Computed values

Task: estimate the GFN1-xTB (tight binding) result for tetragonal indium gallium phosphide (InGa2P3) in I-4m2, no. 119.
Answer: mean atomic volume 23.4 A^3/atom

Q: What does DFT (LDA) give for SnSi3C4 in P3m1 (+1.5% biaxial strain in the (0001) plane)?
A: The mean atomic volume is 11.7 A^3/atom.

Q: What does DFT (r2SCAN) give for hexagonal Sr-Ga compound SrGa2 in P6/mmm, no. 191?
A: The mean atomic volume is 25.6 A^3/atom.

Task: estimate the DFT-PBEsol result for HfGe2NbO8 in Pmm2 (remark: doubtful).
Answer: mean density of states in a window of roughly ±0.4 eV centred on E_F 0.201 states/eV per atom

Task: estimate the MACE-MPA-0 (machine-learned potential) result for hexagonal lithium manganese molybdenum oxide (Li2MnMo3O8) in P63mc, no. 186 (remark: doubtful: it relaxed to a cell whose proportions differ from the given one's by over 8%).
Answer: bulk modulus B_0 97 GPa

Q: What does SevenNet-0 (machine-learned potential) give for tetragonal strontium tin titanium oxide (Sr2SnTiO6) in P4/mmm, no. 123 (starting from the P4/mmm structure)?
A: The mean atomic volume is 13.1 A^3/atom.

Q: What does DFT (r2SCAN) give for C15 W2Zr (+2.25% biaxial strain parallel to (001), zero out-of-plane strain)?
A: The mean density of states in a window of roughly ±0.2 eV centred on E_F is 0.431 states/eV per atom, the energy difference ΔE with respect to the unstrained lattice is 27.73 meV per atom and the ⟨σ_∥⟩ (tension positive) is 10.31 GPa.

Q: What does GFN1-xTB (tight binding) give for monoclinic Pt3TaS6Se2 in P2/m, no. 10 (biaxially strained by +1% in the (100) plane) (remark: doubtful: the average over energy may be far from the value at the Fermi level itself, and can even change the other way)?
A: The mean density of states in a window of roughly ±0.4 eV centred on E_F is 0.355 states/eV per atom.